First-principles data

Compound & Symmetry & Case & Functional & Remark & Result & observed \\
\hline
GeFe$_2$O$_4$ & I4$_1$/amd & Al incorporated on the Ge sublattice, 1/4 substitution & DFT-PBEsol & - & substitutional energy -3.58 eV & - \\
LiAgP$_2$S$_6$ & C2 & - & DFT-PBEsol & - & cell parameter a 11.09 Å; lattice constant b 6.816 Å; unit-cell parameter c 6.620 Å; angle between the a and c axes of the conventional cell 126.2 ° & - \\
Nb6AlGa & Pm-3 & neutral Al-on-Nb antisite, 32-atom cell & DFT-r2SCAN & - & density of electronic states g(E) within roughly 0.4 eV on either side of the Fermi level 0.966 states/eV per atom & - \\
MgO & Pm$\bar{3}$n & (001) slab, d$_{slab}$ = 3.8 Å & DFT-PBE & - & WF 4.02 eV & MgO (Fm-3m): work function = 3.5 eV (catalyst support, listed as n-type) \\
rutile-type SiO$_2$ & - & (001) slab, d$_{slab}$ = 6.7 Å & DFT-PBE & doubtful: it includes the strain energy of another functional's geometry & γ$_{surf}$ 2.73 J m-2 & SiO2 (amorphous): mean surface energy = 0.259 J/m² (296 K, heat of solution) \\
K$_2$Te & Fm$\bar{3}$m & (111) slab, d$_{slab}$ = 4.8 Å & DFT-PBEsol & - & IP 3.42 eV & - \\
SrBiO$_2$I & Cmcm & (100) slab, d$_{slab}$ = 11.7 Å & DFT-r2SCAN & - & γ$_{surf}$ 0.87 J m-2 & - \\
LaY$_5$O$_9$ & Cm & Sr incorporated on the Y sublattice (site 3 of 5), doped with 10% strontium & DFT-PBE & - & cell parameter a 14.17 Å; lattice constant b 3.583 Å; unit-cell parameter c 8.836 Å; average distance from the impurity site to the 7 nearest atoms 2.560 Å; change in average atomic volume 2.194 % & - \\
GeSiCSn & R3m & - & rSCAN & - & density of electronic states g(E) within roughly 0.2 eV on either side of the Fermi level 0.029 states/eV per atom & - \\
SrF$_2$ & - & film with its surfaces parallel to the (111) planes, approximately 10 Å thick, with H on the outermost F sites & revPBE & - & EA 1.06 eV & - \\
chalcopyrite LiInSe$_2$ & - & - & DFT (LDA) & doubtful: it includes the strain energy of another functional's geometry & enthalpy of formation -0.84 eV/atom & - \\
LuScTa2O8 & C2 & neutral O vacancy (site 2 of 4), 24-atom cell & DFT-PBE & - & average nearest-neighbor outward relaxation at the defect site -0.016 Å; maximum atomic displacement in the host lattice 0.101 Å & - \\
TaNb3N4 & P-6m2 & Sn substituting for Nb (site 2 of 2), 1 in 12 & DFT-PBE & - & cell parameter a 2.967 Å; unit-cell parameter c 11.64 Å; average distance from the impurity site to the 6 nearest atoms 2.384 Å; change in average atomic volume 1.457 % & - \\
Mn$_2$ZnAl & P4/mmm & (110) slab, d$_{slab}$ = 5.8 Å & DFT-PBEsol & - & γ$_{surf}$ 2.04 J m-2 & - \\
In$_2$GaAlN$_4$ & Cm & (010) slab, d$_{slab}$ = 8.4 Å & DFT-PBE & - & EA 4.51 eV & - \\
zincblende ZnS & - & (110) slab, d$_{slab}$ = 3.8 Å & DFT-r2SCAN & - & calculated smallest direct gap 3.339 eV & bulk ZnS (cubic, F-43m): band gap = 3.8 eV (single crystal) \\
Sn$_9$Si$_3$O$_{16}$ & C222 & neutral H interstitial defect, vs. pure elements, 28 atoms/cell & SevenNet-l3i5 (machine-learned potential) & - & formation energy 1.23 eV & - \\
Sc$_2$CO & R$\bar{3}$m & - & DFT (LDA) & - & density of electronic states g(E) within roughly 0.2 eV on either side of the Fermi level 0.085 states/eV per atom & - \\
Pt$_4$BiSb$_7$ & R3 & - & PET-OMat-S (machine-learned potential) & - & enthalpy of formation -0.42 eV/atom & - \\
HgP$_4$ & P2$_1$/c & (010) slab, d$_{slab}$ = 15.6 Å & HSE06@PBE & - & IP 5.25 eV & - \\
delta-Ni$_3$Sb & - & (100) slab, d$_{slab}$ = 6.3 Å & DFT-PBEsol & doubtful: the k-mesh, or the interpolation on it, may be too coarse & density of electronic states g(E) within roughly 0.2 eV on either side of the Fermi level 0.867 states/eV per atom & - \\
CoNiSi$_4$ & R$\bar{3}$m & (11$\bar{2}$0) slab, d$_{slab}$ = 5.7 Å & DFT-PBEsol & - & WF 4.94 eV & - \\
BiSbS$_3$ & Cm & two-dimensional structure, 1-layer slab & DFT-r2SCAN & - & calculated bandgap 1.51 eV & - \\
beta-HgS & F-43m & (110) surface, 10.4 Å film & DFT-PBE & - & EA 5.08 eV & - \\